DFT results

At the r2SCAN with HSE06 band edges level, Nb on W's site in ZnWO4 (P2/c) (in the growth that favours it most) shows a formation energy for EF in the middle of the band gap of 0.61 eV.
At the r2SCAN with HSE06 band edges level, a Mg atom occupying a Ga lattice site in strontium gallium tantalum oxide (SrGaTaO5) (C2/c) (growth conditions giving the lowest defect formation energy) shows a formation energy for EF in the middle of the band gap of 0.69 eV.
At the r2SCAN with HSE06 band edges level, a Mn atom occupying an Al lattice site in α-Al2O3 (R-3c) (growth conditions giving the lowest defect formation energy) (remark: further charges may be stable) shows a formation energy for EF in the middle of the band gap of 0.70 eV.
According to r2SCAN with HSE06 band edges, S on F's site in Ba2Y(CO3)2F3 (Pbcn) (site 8d at 0.09 0.15 0.58, in the growth that favours it most) (remark: further charges may be stable) has a formation energy for EF in the middle of the band gap of 1.29 eV.
At the r2SCAN with HSE06 band edges level, a Sb atom occupying a Ge lattice site in Bi4Ge3O12 (I-43d) (growth conditions giving the lowest defect formation energy) shows a formation energy for EF in the middle of the band gap of 1.36 eV.
According to r2SCAN with HSE06 band edges, a Mg atom occupying a Sc lattice site in lanthanum scandium aluminum oxide (La2ScAlO6) (P2_1/c) (growth conditions giving the lowest defect formation energy) has a formation energy for EF in the middle of the band gap of -0.99 eV.
At the r2SCAN with HSE06 band edges level, a La atom occupying a Ba lattice site in barium calcium tungsten oxide (Ba2CaWO6) (I4/m) (growth conditions giving the lowest defect formation energy) (remark: further charges may be stable) shows a formation energy for EF in the middle of the band gap of -0.86 eV.
At the r2SCAN with HSE06 band edges level, a Cr atom occupying a Nb lattice site in monoclinic LaNbO4 (growth conditions giving the lowest defect formation energy) shows a formation energy for EF in the middle of the band gap of 0.37 eV.
According to r2SCAN with HSE06 band edges, interstitial Ge in Mg6GeO8 (Fm-3m) (growth conditions giving the lowest defect formation energy) has a formation energy for EF in the middle of the band gap of 1.83 eV.